DFT (r2SCAN) run on Y2Ir3AuSi4 (space group P-4m2) finished: reflectance at a wavelength of 450 nm = 35 %, reflectance at a wavelength of 550 nm = 48 %, reflectance at a wavelength of 633 nm = 55 %, reflectance at a wavelength of 650 nm = 57 %